r2SCAN+D4 predicts that MoNCl$_3$ in P$\bar{1}$, No. 2 has a density of 2.88 g/cm³ and an energy above competing phases of 114 meV/atom. Measurements on it find a density of 2.93 g/cm³ (X-ray density).
PBE gives SrOs$_3$Ir$_3$As$_4$ in P$\bar{6}$m2, No. 187 a density of 14.27 g/cm³, a cohesive energy of 5.63 eV/atom and a states at Fermi level of 0.29 per eV per atom.
r2SCAN gives Cs2FeCuH6 in P-3m1 a density of 4.11 g/cm³, an energy above competing phases of 2 meV/atom and a cohesive energy of 2.55 eV/atom.
PBE gives rhombohedral GaV$_4$S$_8$ a density of 3.86 g/cm³, an energy above competing phases of -2 meV/atom and a cohesive energy of 4.67 eV/atom.
r2SCAN predicts that orthorhombic LiMnO$_2$ has a density of 4.27 g/cm³, an energy above competing phases of -29 meV/atom and a cohesive energy of 4.82 eV/atom. In experiments on it, the density is 4.2 g/cm³ (orthorhombic).
r2SCAN predicts that NaGdRhH$_6$ in F$\bar{4}$3m, No. 216 has a density of 5.44 g/cm³, a cohesive energy of 3.24 eV/atom and a states at Fermi level of 0.18 per eV per atom.
r2SCAN+U predicts that NaFeAsO$_4$ in P1, No. 1 has a density of 3.70 g/cm³.
r2SCAN+U gives Sr$_3$V$_2$W$_2$O$_{12}$ in P4/mmm, No. 123 a density of 6.56 g/cm³, an energy above competing phases of 71 meV/atom and a states at Fermi level of 0.18 per eV per atom.
PBE gives Pb$_3$SF$_4$ in R$\bar{3}$m, No. 166 a density of 7.44 g/cm³, an energy above competing phases of 21 meV/atom and a cohesive energy of 3.96 eV/atom.
r2SCAN predicts that NaPt$_3$O$_4$ in Pm$\bar{3}$n, No. 223 has a density of 12.05 g/cm³, an energy above competing phases of -26 meV/atom, a cohesive energy of 4.60 eV/atom and a states at Fermi level of 0.13 per eV per atom.
optB86b-vdW gives CsSnP in P6$_3$mc, No. 186 a density of 4.71 g/cm³.
r2SCAN gives Cs$_2$OsO$_4$ in P$\bar{6}$2m, No. 189 a density of 6.12 g/cm³ and a cohesive energy of 4.51 eV/atom.
r2SCAN+rVV10 gives Ta5C4 in P-3m1 a density of 14.71 g/cm³, a cohesive energy of 8.78 eV/atom and a states at Fermi level of 0.432 per eV per atom.
PBE gives calcite LuBO$_3$ in R$\bar{3}$c, No. 167 a density of 6.70 g/cm³, an energy above competing phases of -43 meV/atom and a cohesive energy of 7.01 eV/atom. Measurements on LuBO3 (phase not stated) find a density of 6.9 g/cm³.
r2SCAN gives TaNbN$_3$ in Pnma, No. 62 a density of 10.51 g/cm³, an energy above competing phases of 65 meV/atom, a cohesive energy of 6.93 eV/atom and a states at Fermi level of 0.25 per eV per atom.
r2SCAN gives NaTmF$_4$ in P2$_1$/m, No. 11 a density of 6.30 g/cm³.